* conversion of Y(OH)2(OYF(OH)(H2O))(H2O) into YF(OH)(OOH)(H2O) and Y(OH)3(H2O) by reaction with H2O2 in water, in pure water, 1 M undissociated molecules, continuum solvation only: ωB97M-V/C-PCM//B3LYP-D4 (remark: checked against only a few measurements) Gibbs energy of reaction at 25 °C 30.2 kJ/mol
* aqueous reaction with reactants HF and In(OH)2(NH2)(H2O) and products NH3 and InF(OH)2(H2O), in pure water, 1 M undissociated molecules, continuum solvation only: ωB97M-V/SMD//B3LYP-D4 (remark: checked against only a few measurements; the continuum hydrates HF too weakly) Gibbs energy of reaction at 25 °C -7.9 kJ/mol, electronic energy of reaction -5.1 kJ/mol
* the aqueous reaction HBr + In(OH)2(AsH2)(H2O) → AsH3 + InBr(OH)2(H2O), undissociated molecules at 1 mol/L in pure water, no explicit solvent: DLPNO-CCSD(T)/CBS//B3LYP-D4 plus ωB97M-V/SMD solvation (remark: checked against only a few measurements) Gibbs energy of reaction at 25 °C -62.9 kJ/mol
* the aqueous reaction NH3 + Si(OH)2(GeH3)2 → Si(OH)2(NH2)(GeH3) + GeH4, undissociated molecules at 1 mol/L in pure water, no explicit solvent: PBE0-D3(BJ)/SMD//B3LYP-D4 (remark: checked against only a few measurements) Gibbs energy of reaction at 25 °C -51.6 kJ/mol
* aqueous reaction with reactants HCl and Ge(OH)2(OGeH3)2 and products GeH3(OH) and GeCl(OH)2(OGeH3), in pure water, 1 M undissociated molecules, continuum solvation only: LC-ωPBE-D3(BJ)/SMD//B3LYP-D4 (remark: checked against only a few measurements) Gibbs energy of reaction at 25 °C -27.5 kJ/mol
* the aqueous reaction Si(OH)2(CH3)(OSi(OH)3) + H3PO4 → Si(OH)2(CH3)(OP(O)(OH)2) + Si(OH)4, undissociated molecules at 1 mol/L in pure water, no explicit solvent: r2SCAN-D4/SMD//B3LYP-D4 (remark: checked against only a few measurements) Gibbs energy of reaction at 25 °C 5.0 kJ/mol
* the aqueous reaction HOOCCOOH + Ga(OH)2(NHGa(OH)2(H2O))(H2O) → Ga(OH)2(OC(O)(C(O)(OH)))(H2O) + Ga(OH)2(NH2)(H2O), undissociated molecules at 1 mol/L in pure water, no explicit solvent: PBE0-D3(BJ)/SMD//B3LYP-D4 (remark: checked against only a few measurements) Gibbs energy of reaction at 25 °C -33.6 kJ/mol
* aqueous reaction with reactants H2O2 and GeH2(OH)(GeH3) and products H2O and GeH2(OH)(OGeH3), in pure water, 1 M undissociated molecules, continuum solvation only: LC-ωPBE-D3(BJ)/SMD//B3LYP-D4 (remark: checked against only a few measurements) Gibbs energy of reaction at 25 °C -369.0 kJ/mol
* aqueous reaction with reactants H3PO4 and S(GeH3)(GeH2OH) and products P(O)(OH)2(OGeH2OH) and SH(GeH3), in pure water, 1 M undissociated molecules, continuum solvation only: LC-ωPBE-D3(BJ)/SMD//B3LYP-D4 (remark: checked against only a few measurements) Gibbs energy of reaction at 25 °C 2.7 kJ/mol
* aqueous reaction with reactants Cl2 and Si(OH)2(GeH3)2 and products SiCl(OH)2(GeH3) and GeH3Cl, in pure water, 1 M undissociated molecules, continuum solvation only: LC-ωPBE-D3(BJ)/SMD//B3LYP-D4 (remark: checked against only a few measurements) Gibbs energy of reaction at 25 °C -362.2 kJ/mol
* conversion of Y(OH)2(OSi(OH)3)(H2O) into Si(OH)4 and Y(OH)3(H2O) by reaction with H2O in water, in pure water, 1 M undissociated molecules, continuum solvation only: PBE0-D3(BJ)/SMD//B3LYP-D4 (remark: checked against only a few measurements) Gibbs energy of reaction at 25 °C 27.6 kJ/mol
* solution-phase reaction H3PO4 + Ge(OH)3(OGe(OH)3) = P(O)(OH)2(OGe(OH)3) + Ge(OH)4 (forward direction, solvent: water), in pure water, 1 M undissociated molecules, continuum solvation only: ωB97M-V/SMD//B3LYP-D4 (remark: checked against only a few measurements) Gibbs energy of reaction at 25 °C -1.2 kJ/mol, electronic energy of reaction -1.3 kJ/mol
* conversion of Al(OH)2(OAlF2(H2O))(H2O) into AlF3(H2O) and Al(OH)3(H2O) by reaction with HF in water, in pure water, 1 M undissociated molecules, continuum solvation only: DLPNO-CCSD(T)/CBS//B3LYP-D4 plus ωB97M-V/SMD solvation (remark: checked against only a few measurements; the continuum hydrates HF too weakly) Gibbs energy of reaction at 25 °C -19.3 kJ/mol
* aqueous reaction with reactants CH3C(O)OOH and GeH(GeH3)2(SiH3) and products CH3COOH and GeH(GeH3)2(OSiH3), in pure water, 1 M undissociated molecules, continuum solvation only: DLPNO-CCSD(T)/CBS//B3LYP-D4 plus ωB97M-V/SMD solvation (remark: checked against only a few measurements) Gibbs energy of reaction at 25 °C -420.8 kJ/mol
* the aqueous reaction H2O2 + Y(OH)2(OY(OH)2(H2O))(H2O) → Y(OH)2(OOH)(H2O) + Y(OH)3(H2O), undissociated molecules at 1 mol/L in pure water, no explicit solvent: ωB97M-V/C-PCM//B3LYP-D4 (remark: checked against only a few measurements) Gibbs energy of reaction at 25 °C 32.7 kJ/mol
* the aqueous reaction H2O + H8O12Si4 (SMILES O[Si]1(O)O[Si](O)(O)O[Si](O)(O)O[Si](O)(O)O1) → Si(OH)3(OSi(OH)2(OSi(OH)2(OSi(OH)3))), undissociated molecules at 1 mol/L in pure water, no explicit solvent: ωB97M-V/C-PCM//B3LYP-D4 (remark: checked against only a few measurements) Gibbs energy of reaction at 25 °C 16.5 kJ/mol